Computed values

PBEsol + SOC + Landauer transport run on H at the Σ9 (221)[1-10] symmetric tilt grain boundary in fcc Ir, interstitial, 1.13 solute atoms per nm² (remark: the same calculation in r2SCAN missed its lab check on pure metals' clean boundaries; may not be converged) finished: change in specific resistance relative to the clean grain boundary = 0.011 fΩ m², specific resistance (resistance × area) = 0.683 fΩ m², mean electron reflection probability = 56.1 %, Landauer–Büttiker conductance per unit area = 0.8214 ×10¹⁵ S/m²
LAK + Landauer transport run on P at the Σ5 symmetric tilt GB in bcc W with boundary plane (210) and tilt axis [001], solute in place of W, solute density per area 1.11 nm⁻² (remark: the same calculation in r2SCAN missed its lab check on pure metals' clean boundaries; the functionals differ widely on the added resistance; may not be converged) finished: change in specific resistance relative to the clean grain boundary = 0.12 fΩ m², specific resistance (resistance × area) = 1.72 fΩ m², mean electron reflection probability = 56.2 %, Landauer–Büttiker conductance per unit area = 0.3273 ×10¹⁵ S/m²
PBEsol + Landauer transport run on F impurity at the hcp Ru (11-22)[1-100] symmetric tilt GB, solute in place of Ru, solute density per area 1.06 nm⁻² (remark: the same calculation in r2SCAN missed its lab check on pure metals' clean boundaries; may not be converged) finished: change in specific resistance relative to the clean grain boundary = 0.094 fΩ m², specific resistance (resistance × area) = 0.487 fΩ m², mean electron reflection probability = 44.9 %, Landauer–Büttiker conductance per unit area = 0.9215 ×10¹⁵ S/m²
r²SCAN + Landauer transport run on Ag impurity at the fcc Rh Σ9 (221)[1-10] symmetric tilt GB, solute in place of Rh, solute density per area 1.15 nm⁻² (remark: this method missed its lab check on pure metals' clean boundaries; may not be converged) finished: change in specific resistance relative to the clean grain boundary = 0.025 fΩ m², specific resistance (resistance × area) = 0.429 fΩ m², mean electron reflection probability = 49.2 %, Landauer–Büttiker conductance per unit area = 1.146 ×10¹⁵ S/m²
PBEsol + Landauer transport run on N at the Σ27 (115)[1-10] symmetric tilt grain boundary of fcc Cu, interstitial segregant, 1.0 atoms/nm² of boundary (remark: the same calculation in r2SCAN missed its lab check on pure metals' clean boundaries; may depend on the cell's size; may not be converged; the boundary changed form in its last relaxation) finished: change in specific resistance relative to the clean grain boundary = 0.157 fΩ m², specific resistance (resistance × area) = 0.279 fΩ m², mean electron reflection probability = 24.0 %, Landauer–Büttiker conductance per unit area = 0.8605 ×10¹⁵ S/m²